Rh2UGe2 [I4/mmm, tetragonal], uniaxial strain ∥ [100]: +1.6% by HSE12s → N(E) within ~0.4 eV of EF 0.359 states/eV per atom, largest atomic spin magnetic moment 2.111 μB
Zn6CTeCl6 [P4/mmm] by LDA → N(E) within ~0.4 eV of EF 0.182 states/eV per atom
TaSi7C3Ge5 [R3m] by HSE06 → N(E) within ~0.4 eV of EF 0.114 states/eV per atom
Pt2NiCo [Pmmm, orthorhombic], Pmmm configuration, 50% heteroatomic pairs by PBEsol → N(E) within ~0.4 eV of EF 1.294 states/eV per atom, spin polarization around the Fermi energy -37.59 %, largest atomic spin magnetic moment 1.891 μB, energy per atom referenced to the Pmmm-ordered phase with 17% unlike pairs -7.813 meV per atom
Zr2Hf2C2SeS [P3m1, trigonal], P3m1 configuration, 5% heteroatomic pairs by r2SCAN → N(E) within ~0.4 eV of EF 0.206 states/eV per atom, energy per atom referenced to the P-6m2-ordered phase with 32% unlike pairs 3.079 meV per atom
Al3B5N5P3 [P3m1, trigonal] by SCAN+rVV10 → N(E) within ~0.4 eV of EF 0.283 states/eV per atom
PtTeSe [P-3m1, trigonal] by HSE06+D3(BJ) → N(E) within ~0.4 eV of EF 0.256 states/eV per atom
Pt6Co2FeMn [P21/m, monoclinic] by r2SCAN (remark: not the ground state) → N(E) within ~0.4 eV of EF 0.625 states/eV per atom, spin polarization around the Fermi energy -31.45 %, largest atomic spin magnetic moment 4.077 μB
Sn4Ga3AlS4 [Pm, monoclinic] by LDA → N(E) within ~0.4 eV of EF 0.319 states/eV per atom
Mo3Cr3Si2 [R-3, rhombohedral] by BLYP → N(E) within ~0.4 eV of EF 0.693 states/eV per atom
Ni3RuY4 [P4/mmm, tetragonal] by HSE06 → N(E) within ~0.4 eV of EF 0.444 states/eV per atom
La4Ni3O8 [I4/mmm], at 6 GPa by PBEsol → N(E) within ~0.4 eV of EF 0.299 states/eV per atom
Ta6CAs5 [Amm2, orthorhombic] by optPBE-vdW → N(E) within ~0.4 eV of EF 0.630 states/eV per atom
Al6MnLa [P4/mmm, tetragonal], antiferromagnetic order between adjacent (100) planes by r2SCAN → N(E) within ~0.4 eV of EF 0.419 states/eV per atom, largest atomic spin magnetic moment 2.939 μB, ΔE vs. FM start 93.45 meV per Mn atom
LaNi7O12 [Im-3], at 3 GPa by PBEsol → N(E) within ~0.4 eV of EF 0.680 states/eV per atom, spin polarization around the Fermi energy -19.76 %, largest atomic spin magnetic moment 0.444 μB
Sn2Cd4STe5 [P3m1, trigonal] by WC → N(E) within ~0.4 eV of EF 0.194 states/eV per atom
HfRhPb [Pnma], on the lattice of HfRhGe by vdW-DF2 → N(E) within ~0.4 eV of EF 0.472 states/eV per atom
CoAg2GeSe4 [Pmn21, orthorhombic], 90° spin spiral by LDA (remark: doubtful: this method may have relaxed the cell to another structure than the given one) → N(E) within ~0.4 eV of EF 0.579 states/eV per atom, largest atomic spin magnetic moment 1.532 μB, energy relative to the state initialized with parallel spins -24.52 meV per Co atom
SnV2TiS8 [P2/m, monoclinic] by r2SCAN+D3(BJ) → N(E) within ~0.4 eV of EF 0.384 states/eV per atom, spin polarization around the Fermi energy 77.63 %, Hill-averaged shear modulus GH 18.06 GPa, Young's modulus E in the Hill approximation 47.16 GPa, largest atomic spin magnetic moment 1.212 μB, Hill-averaged Poisson ratio 0.306
TaNb5C6 [R32], -1.5% biaxial strain in the (0001) plane, other dimensions held by PBEsol → N(E) within ~0.4 eV of EF 0.410 states/eV per atom, strain energy Es 11.72 meV per atom, half-trace of the in-plane stress tensor (compression negative) -9.877 GPa
NbP6O12 [R-3] by vdW-DF2 → N(E) within ~0.4 eV of EF 0.290 states/eV per atom
Ni12MnFe3 [P4/mmm, tetragonal] by r2SCAN → N(E) within ~0.4 eV of EF 0.552 states/eV per atom, spin polarization around the Fermi energy -45.64 %, Hill-averaged shear modulus GH 107.4 GPa, Young's modulus E in the Hill approximation 274.3 GPa, C11 292.0 GPa, C12 160.3 GPa
URe2 [Cmcm], +1% biaxial strain in the (001) plane by PBEsol → N(E) within ~0.4 eV of EF 1.632 states/eV per atom, strain energy Es 3.612 meV per atom, half-trace of the in-plane stress tensor (compression negative) 3.118 GPa
In5Ni [I4/mcm, tetragonal], biaxial ε∥ = -1.5%, (001) plane by LDA → N(E) within ~0.4 eV of EF 0.372 states/eV per atom